Calculated properties

Calculations on the N–F complex (N_{i}–F_{C}) in 4H-SiC (4H polytype, charge +1, spin 1/2, on the hexagonal site of C, about Cs symmetry) with DD-PBE0 on HSE06 geometries (remark: a lower, rearranged state exists) yield a total net spin on carbon atoms of 0.21 electrons, a total net spin on fluorine atoms of 0.09 electrons, a total net spin on nitrogen atoms of 0.66 electrons and a total net spin on silicon atoms of 0.04 electrons.